Computed values

Formula, Space group, System, Functional, Remark, Result
W2NbTiN4, Amm2, "C_{N} defect (next to 2 Nb, 1 Ti and 3 W), 1 of 12 replaced", r2SCAN, -, density of states within about 0.4 eV of the Fermi energy 0.179 states/eV per atom
ScZr2Rh4Zn, R-3m, "Li substituting for Zn, 1 in 4", HSE06, -, density of states within about 0.4 eV of the Fermi energy 0.386 states/eV per atom
Y2V2O7, Fd-3m, "Mg substituting for V, 1 in 8", r²SCAN+rVV10, -, density of states within about 0.4 eV of the Fermi energy 0.191 states/eV per atom; spin polarisation near the Fermi level 99.78 %; total spin magnetic moment of the cell 5 μB; maximum local spin moment 0.826 μB
Ga3Pt3Sc, R-3, "neutral Vac_{Sc} defect, 28 atoms/cell", PBEsol, -, density of states within about 0.4 eV of the Fermi energy 0.294 states/eV per atom
MoV2CrO6, R3, "Al_{Mo} defect, 1 of 4 replaced", PBEsol, not the ground state; doubtful: the cell isn't fully relaxed, density of states within about 0.4 eV of the Fermi energy 0.494 states/eV per atom; spin polarisation near the Fermi level 35.21 %; total spin magnetic moment of the cell 14.27 μB; maximum local spin moment 2.117 μB
MgScPt, P31m, "Pd substituting for Pt (next to 6 Mg and 3 Sc), 1 in 18", HSE06, -, density of states within about 0.4 eV of the Fermi energy 0.573 states/eV per atom
Ru3Pt4NiAl4, Cm, "neutral Al vacancy (next to 3 Al, 4 Pt and 3 Ru), 36-atom cell", HSE06, -, density of states within about 0.4 eV of the Fermi energy 0.504 states/eV per atom
Sc6IrAg5, C2/m, -, PBEsol, -, density of states within about 0.4 eV of the Fermi energy 0.820 states/eV per atom
Zn2Ir4ZrHf, P4/mmm, "Ta_{Zr} defect, 1 of 4 replaced", HSE06, doubtful, density of states within about 0.4 eV of the Fermi energy 0.264 states/eV per atom
Rh2W3MoTi6, I4mm, -, LDA, -, density of states within about 0.4 eV of the Fermi energy 0.994 states/eV per atom
NiZrMg, P-62m, -, r²SCAN+rVV10, -, density of states within about 0.4 eV of the Fermi energy 0.806 states/eV per atom
AlB2-type TaB2, -, "Ce_{Ta} defect, 25% Ce-doped", LDA, -, density of states within about 0.4 eV of the Fermi energy 0.419 states/eV per atom
Pd6SiSb2, P31m, "Pb_{Sb} defect, 1 of 12 replaced", HSE06, -, density of states within about 0.4 eV of the Fermi energy 0.248 states/eV per atom
Co2Hf5Sb, Fmmm, "neutral Hf_{Co} defect, 32 atoms/cell", HSE06, -, density of states within about 0.4 eV of the Fermi energy 0.629 states/eV per atom
SnPt2Y2, P4/mbm, "Fe_{Pt} defect, 1 of 12 replaced", PBEsol, doubtful, density of states within about 0.4 eV of the Fermi energy 0.578 states/eV per atom; total spin magnetic moment of the cell 1.915 μB; maximum local spin moment 2.150 μB
MgMo2Si2, P4/mbm, "Ti substituting for Mo, 1 in 12", HSE06, -, density of states within about 0.4 eV of the Fermi energy 0.127 states/eV per atom